First-principles data

- 1L-α-In2Se3 (tetrahedral In down) in contact with TaS2: r2SCAN+rVV10 with HSE06 band edges (remark: this method failed a lab check: a barrier's change between two contacts, against spectra) barrier height Φ_Bn 1.335 eV, barrier height Φ_Bp 0.202 eV
- Hf3Si2 on Ge(111): r2SCAN with HSE06 band edges barrier height Φ_Bn 0.67 eV, barrier height Φ_Bp -0.02 eV
- tetragonal MoO2(101)/hexagonal InN(10-10) stack: r2SCAN+rVV10 with HSE06 band edges (remark: this method failed a lab check: a barrier's change between two metals on one substrate) barrier height Φ_Bn -0.74 eV, barrier height Φ_Bp 1.43 eV
- Cmcm TaB(001) on C2/c Lu2SiO5(20-1): r2SCAN+rVV10 with HSE06 band edges (remark: this method failed a lab check: a barrier's change between two metals on one substrate) barrier height Φ_Bn 1.95 eV, barrier height Φ_Bp 4.57 eV
- Pnma PdSi(111) on P-3m1 La2O3(0001): r2SCAN+rVV10 with HSE06 band edges (remark: this method failed a lab check: a barrier's change between two metals on one substrate) barrier height Φ_Bn 1.74 eV, barrier height Φ_Bp 3.53 eV
- Pt3In contact to CdS(000-1): r2SCAN with HSE06 band edges (remark: this method failed its lab check) barrier height Φ_Bn 0.07 eV, barrier height Φ_Bp 2.10 eV
- VRh3 on ZnSe(110): r2SCAN with HSE06 band edges (remark: this method failed its lab check) barrier height Φ_Bn 0.92 eV, barrier height Φ_Bp 1.37 eV
- Ni4B3 on GaN(10-10): r2SCAN with HSE06 band edges (remark: this method failed its lab check) barrier height Φ_Bn 0.95 eV, barrier height Φ_Bp 2.20 eV
- La_Ti substitutional defect at the interface between TiSi(111) and Si(001), 1.12×10¹⁴/cm²: r²SCAN (remark: an idealized interface; this method failed its lab check) electron injection barrier at the contact 0.36 eV, p-type Schottky barrier height 0.42 eV
- ZrRu on In2AsP(001): r2SCAN with HSE06 band edges (remark: this method failed its lab check) barrier height Φ_Bn -0.07 eV, barrier height Φ_Bp 0.82 eV
- Sn on AlP(001): r2SCAN with HSE06 band edges (remark: this method failed a lab check: a barrier's change between two contacts on one III–V crystal; this method failed a lab check: a barrier's change between two nitrides or other such compounds on Si or Ge) barrier height Φ_Bn 0.56 eV, barrier height Φ_Bp 1.70 eV
- monoclinic Pd7Se2(001)/α-Mg3Sb2(0001) stack: r2SCAN+rVV10 with HSE06 band edges (remark: this method failed a lab check: a barrier's change between two metals on one substrate) barrier height Φ_Bn 0.45 eV, barrier height Φ_Bp 0.07 eV